First-principles data

* Na3As-type lithium phosphide, +1.5% equibiaxial strain in (11-20), other strain components zero: HSE06 calculated VBM–CBM gap 1.31 eV
* NbIr3 [Pm-3m], on the lattice of HfIr3: PET-MAD-S 1.6 (machine-learned potential) softest optical mode frequency at q = 0 (negative if unstable) 114.0 1/cm